DFT results

| Formula | Symmetry | Functional | Result |
|---|---|---|---|
| MgI2 | R-3m | r2SCAN shifted to the HSE06 gap+SOC | direct-transition absorption onset at α = 1 × 10⁴ cm⁻¹ 4.63 eV; calculated blueshift of the absorption onset from the bandgap 0.76 eV; direct-transition absorption onset at α = 10 × 10⁴ cm⁻¹ 5.34 eV; α at 589 nm (direct transitions only) 0.00 per μm; ideal solar conversion efficiency of a 0.5 micron thick PV cell without phonon-assisted absorption 0.0 % |
| Sc5Sb3N | P63/mcm | r²SCAN | calculated band gap with SOC 0.00 eV |
| Hf2ON2 | P1 | r²SCAN | elastic stiffness constant C45 6.8 GPa; elastic stiffness constant C46 0.0 GPa; elastic stiffness constant C56 0.0 GPa |
| Sr2RuRhGe2 | P-4m2 | r²SCAN | ratio of absorption cross-section to particle volume for a small sphere suspended in water at wavelengths of 400 to 700 nm 19 μm²/μm³; ratio of absorption cross-section to particle volume for a small sphere suspended in water at wavelengths of 700 to 1350 nm 6.3 μm²/μm³ |
| Sc2Mg2PtAuZn2 | P-4m2 | r²SCAN | average interband contribution to Im(ε) in the 800–2500 nm range 37 |
| Sc2Pd3In | P-3m1 | r²SCAN | shortest Sc–Pd distance 2.79 Å; shortest Pd–In distance 2.80 Å |
| Sr3Pd2Sb4 | C2/m | r2SCAN+rVV10 | ħω_p (intraband, unscreened) 2.62 eV; lowest principal unscreened plasma frequency 1.50 eV; lowest plasmon energy 12.15 eV; absorptance averaged over the solar spectrum in the opaque limit 58 %; fraction of daylight transmitted by a 10-nm-thick film 30 %; bandwidth of hyperbolic dispersion 0.27 eV |
| Zr4C2S | R-3m | r²SCAN | ΔHf -1.16 eV atom⁻¹ |
| Rb3AlBi2 | Ibam | r2SCAN+rVV10 | energy above the ground-state hull 4 meV per atom; energy of cohesion 2.33 eV atom⁻¹; D_calc 4.55 g/cm^3; DFT+SOC formation energy -0.432 eV atom⁻¹ |
| Nb8W | I4/mmm | r²SCAN | calculated band gap with SOC 0.00 eV |
| Sr3Au4Si4 | Immm | r²SCAN | NN Si–Si separation 2.37 Å; shortest Au–Si distance 2.48 Å; shortest Sr–Au distance 3.29 Å |
| Rb2AgMoBr6 | R-3m | r2SCAN+U+rVV10 | energy above the ground-state hull 10 meV per atom; D_calc 4.51 g/cm^3 |
| VMoTe4 | P-6m2 | r2SCAN+rVV10 | elastic stiffness constant C11 112 GPa; elastic stiffness constant C12 35.2 GPa; elastic stiffness constant C13 10.6 GPa; elastic stiffness constant C33 41.5 GPa; elastic stiffness constant C44 14.8 GPa |
| Na2AgMnCl6 | P1 | HSE | calculated bandgap Eg for a single spin orientation 5.05 eV |
| KCoCl3 | P63/mmc | r2SCAN+U | mean atoms-in-molecules (AIM) charge on K 0.90 e; mean atoms-in-molecules (AIM) charge on Co 1.25 e; mean atoms-in-molecules (AIM) charge on Cl -0.72 e |
| EuScO3 | Pnma | r²SCAN | Eu 5d orbital occupancy per atom 1.2; Eu 5d-band center vs. VBM (occupied states) -2.57 eV; Eu 4f orbital occupancy per atom 6.2; Eu 4f-band center vs. VBM (occupied states) -0.97 eV; Sc 3d orbital occupancy per atom 1.2; Sc 3d-band center vs. VBM (occupied states) -2.57 eV |